Computed values

- tetragonal ordered In0.5Al0.5P0.5As0.5 (space group P-4m2, tetragonal), neutral Al_{P}, vs. pure elements, 32 atoms/cell: r2SCAN+D3(BJ)-ATM+SOC (remark: doubtful) formation energy 3.5 eV
- tetragonal Cl4Cs2I2Nb (space group I4/mmm, tetragonal), neutral V_{Nb}, vs. pure elements, 36 atoms/cell: DFT-PBEsol formation energy 4.9 eV
- MgCu9In2 (space group C2/m), neutral B interstitial, 36-atom cell, from the pure elements: DFT-HSE06 (remark: doubtful: it includes the strain energy of another functional's geometry) formation energy 1.7 eV
- tetragonal CaIrPtSi2 (space group P4/nmm, tetragonal), neutral V_{Ca}, vs. pure elements, 30 atoms/cell: rMS-RPBEl (remark: doubtful: it includes the strain energy of another functional's geometry) formation energy 3.5 eV
- La2Ir2Ni (space group C2/m), neutral H interstitial, 30-atom cell, from the pure elements: r2SCAN-L (remark: doubtful: it includes the strain energy of another functional's geometry) formation energy -0.1 eV
- tetragonal Ag4CaP2 (space group P42/mnm, tetragonal), neutral V_{Ag}, vs. pure elements, 28 atoms/cell: PET-MAD-S 1.6 (machine-learned potential) formation energy 0.5 eV
- orthorhombic AlGa5Sb6 (space group Pmm2, orthorhombic), neutral V_{Sb} (site 1 of 4), vs. pure elements, 24 atoms/cell: DFT (LDA) (remark: doubtful) formation energy 3.0 eV
- Si5C3 (space group P3m1), neutral Si vacancy (site 3 of 5), 32-atom cell, Si-rich: DFT-HSE06 (remark: doubtful: it includes the strain energy of another functional's geometry) formation energy -2.1 eV
- tetragonal Ca5In (space group P4/mmm, tetragonal), neutral In_{i}, supercell size: 24 atoms, chemical potential limit: Ca-rich: r2SCAN+rVV10 formation energy 1.2 eV
- trigonal Ge11Si (space group P31m, trigonal), neutral V_{Ge} (site 2 of 5), supercell size: 72 atoms, chemical potential limit: Ge-rich: r2SCAN+D3(BJ)-ATM formation energy 2.6 eV
- Ca2IrCuN (space group P4/mmm), neutral Ca vacancy, 30-atom cell, from the pure elements: DFT-PBEsol formation energy 2.6 eV
- hexagonal Ba3O9Ru2Zr (space group P63/mmc, hexagonal), neutral V_{Ba} (site 1 of 2), vs. pure elements, 30 atoms/cell: PET-OMAD-S (machine-learned potential) formation energy 5.7 eV